Calculated properties

We ran r²SCAN+rVV10 on a Sb-on-Se substitution in cadmoselite (CdSe) and found that its distance from the Sb atom to its nearest neighbour, Se (charge +3) is 2.67 Å, its displacement of the Sb atom from the lattice site (charge +3) is 2.30 Å, its distance from the Sb atom to its nearest neighbour, Cd (charge +1) is 2.77 Å, its displacement of the Sb atom from the lattice site (charge +1) is 0.02 Å, its distance from the Sb atom to its nearest neighbour, Cd (charge 0) is 2.71 Å and its displacement of the Sb atom from the lattice site (charge 0) is 0.06 Å.